Calculated properties

Formula & Space group & Method & Result \\
\hline
O$_{6}$TiVY$_{2}$ & P2$_{1}$/c, no. 14 & r²SCAN + SOC & magnetic anisotropy constant K 0.018 MJ/m³; magnetic anisotropy energy (MAE) 0.013 meV per magnetic atom \\
Fe2Co5Ge & Pbam & r²SCAN + SOC & magnetic anisotropy constant K 0.035 MJ/m³; magnetic anisotropy energy (MAE) 0.0028 meV per magnetic atom \\
Ir$_{2}$MnZr & P4/mmm, no. 123 & r²SCAN + SOC & magnetic anisotropy constant K 2.76 MJ/m³; magnetic anisotropy energy (MAE) 1.1 meV per magnetic atom \\
ScCoP & P-62m & r²SCAN + SOC & magnetic anisotropy constant K -0.24 MJ/m³; magnetic anisotropy energy (MAE) -0.062 meV per magnetic atom \\
CrMn$_{3}$Sc$_{2}$ & P6$_{3}$/mmc, no. 194 & r²SCAN + SOC & magnetic anisotropy constant K 0.38 MJ/m³; magnetic anisotropy energy (MAE) 0.062 meV per magnetic atom \\
HfNbMn4 & F-43m & r²SCAN + SOC & magnetic anisotropy constant K 1.13 MJ/m³; magnetic anisotropy energy (MAE) 0.16 meV per magnetic atom \\
Co$_{3}$Hf$_{2}$Sc$_{2}$ & R-3m, no. 166 & r²SCAN + SOC & magnetic anisotropy constant K -0.034 MJ/m³; magnetic anisotropy energy (MAE) -0.0086 meV per magnetic atom \\
Al$_{2}$SnV$_{6}$ & C2/m, no. 12 & r²SCAN + SOC & magnetic anisotropy constant K 0.17 MJ/m³; magnetic anisotropy energy (MAE) 0.024 meV per magnetic atom \\
Al$_{2}$CFe$_{4}$Mn$_{2}$ & P4/mmm, no. 123 & r²SCAN + SOC & magnetic anisotropy constant K -0.069 MJ/m³; magnetic anisotropy energy (MAE) -0.0077 meV per magnetic atom \\
MoPt$_{9}$Sc$_{2}$ & P4/mmm, no. 123 & r²SCAN + SOC & magnetic anisotropy constant K 0.27 MJ/m³; magnetic anisotropy energy (MAE) 0.31 meV per magnetic atom \\
B$_{10}$Mg$_{4}$Mn & P6/mmm, no. 191 & r²SCAN + SOC & magnetic anisotropy constant K 0.091 MJ/m³; magnetic anisotropy energy (MAE) 0.079 meV per magnetic atom \\
Ge$_{6}$Mn$_{6}$Zn & P6/mmm, no. 191 & r²SCAN + SOC & magnetic anisotropy constant K 0.33 MJ/m³; magnetic anisotropy energy (MAE) 0.064 meV per magnetic atom; anisotropy field 0.90 T; hardness parameter κ 0.70; theoretical limit of the magnetic energy product (BH)_max 167 kJ/m³ \\
AlFe$_{14}$Si & P4/mmm, no. 123 & r²SCAN + SOC & magnetic anisotropy constant K 0.023 MJ/m³; magnetic anisotropy energy (MAE) 0.0019 meV per magnetic atom \\
Au$_{2}$InMn & P2/m, no. 10 & r²SCAN + SOC & magnetic anisotropy constant K 0.036 MJ/m³; magnetic anisotropy energy (MAE) 0.017 meV per magnetic atom \\
AgAu$_{9}$Cr$_{2}$ & P4/mmm, no. 123 & r²SCAN + SOC & magnetic anisotropy constant K 0.22 MJ/m³; magnetic anisotropy energy (MAE) 0.14 meV per magnetic atom \\
Sc6Co5Ni & Cmmm & r²SCAN + SOC & magnetic anisotropy constant K 0.0004 MJ/m³ \\